DFT results

Task: estimate the DFT (r2SCAN) result for an O vacancy in amorphous InGaZnO4 of low density (5.53 g/cm³) (mean over sites) (remark: a learned potential made the glass; not checked against measurements; the RPA puts such levels lower in energy; some of its traps are shallow in r2SCAN, and may ionise in a larger cell).
Answer: transition level below conduction band (+2/0) -0.13 eV, transition level below conduction band (+2/0, after any downhill hop at each charge) -0.23 eV and transition level below conduction band (+2/0, with both charges kept at one site) -0.05 eV

Task: estimate the r2SCAN+rVV10 result for the band of the O-H stretch of weakly hydrogen-bonded OH bonded to Si (one mode per cell) at the reacting site before the step O-H* + RuCp2 → O-Ru(C5H5)* + CpH on (101) surface of α-cristobalite SiO2 with 4.9 Q³ silanols/nm² (simulation cell of 1.6 nm²) (remark: such values missed their lab check in r2SCAN+rVV10; rough for a hydrogen-bonded group).
Answer: anharmonic wavenumber (Morse estimate) 3500 cm-1